Simulation summary

NiGaSi (I4/mmm) | r2SCAN meta-GGA | crystal density: 6.30 g/cm^3 | E_compound − E_competing phases: 41 meV atom⁻¹ | energy of cohesion: 4.39 eV/atom | density of states at the Fermi level: 0.23 per eV per atom
Ni2Si (Cmc21) | r2SCAN meta-GGA | crystal density: 7.52 g/cm^3 | E_compound − E_competing phases: 36 meV atom⁻¹ | energy of cohesion: 5.15 eV/atom | density of states at the Fermi level: 0.48 per eV per atom; vs observed: Ni2Si (Pnma): density 7.2 g/cm³ (290 K)
double perovskite MgPb₂TeO₆ (#148) | r2SCAN meta-GGA | crystal density: 8.61 g/cm^3 | E_compound − E_competing phases: 2 meV atom⁻¹ | energy of cohesion: 4.28 eV/atom
Pd₄Nb₃Sb₄ (#215) | DFT (PBE) | crystal density: 8.10 g/cm^3 | E_compound − E_competing phases: 225 meV atom⁻¹ | energy of cohesion: 4.40 eV/atom | density of states at the Fermi level: 0.99 per eV per atom
Ta₂Zr₄N₃ (#99) | DFT (PBEsol) | crystal density: 9.88 g/cm^3 | density of states at the Fermi level: 0.68 per eV per atom
MoZnKF₆ (#51) | r2SCAN meta-GGA | crystal density: 3.87 g/cm^3 | energy of cohesion: 4.18 eV/atom
CoICl (#9) | r²SCAN+rVV10 | crystal density: 4.10 g/cm^3 | E_compound − E_competing phases: 45 meV atom⁻¹ | energy of cohesion: 3.21 eV/atom
Ce5Pa (I41/amd) | r2SCAN meta-GGA | crystal density: 10.19 g/cm^3 | E_compound − E_competing phases: 30 meV atom⁻¹ | energy of cohesion: 4.34 eV/atom | density of states at the Fermi level: 1.72 per eV per atom
Al₂BO₃F₃ (#155) | r2SCAN meta-GGA | crystal density: 3.61 g/cm^3 | E_compound − E_competing phases: 48 meV atom⁻¹ | energy of cohesion: 6.07 eV/atom
Zn(OH)₂·H₂O (#4) | r²SCAN+rVV10 | crystal density: 3.28 g/cm^3 | E_compound − E_competing phases: 32 meV atom⁻¹ | energy of cohesion: 3.63 eV/atom
RuFeBa₂O₆ (#225) | r²SCAN+U | crystal density: 6.78 g/cm^3
LiOH·3H₂O (#11) | r²SCAN+D4 | crystal density: 1.64 g/cm^3 | E_compound − E_competing phases: 10 meV atom⁻¹
MnUSi₃ (#107) | r2SCAN meta-GGA | crystal density: 7.79 g/cm^3 | energy of cohesion: 4.85 eV/atom | density of states at the Fermi level: 0.702 per eV per atom
Ni₃CaO₆ (#12) | r²SCAN+U | crystal density: 4.55 g/cm^3 | E_compound − E_competing phases: 2 meV atom⁻¹
RuCrBa₂O₆ (#225) | r2SCAN meta-GGA | crystal density: 6.93 g/cm^3 | E_compound − E_competing phases: 37 meV atom⁻¹ | energy of cohesion: 5.47 eV/atom
thallous chloroplatinate (#225) | r2SCAN meta-GGA | crystal density: 5.68 g/cm^3 | E_compound − E_competing phases: -117 meV atom⁻¹ | energy of cohesion: 2.95 eV/atom; vs observed: density 5.76 g/cm³ (290 K)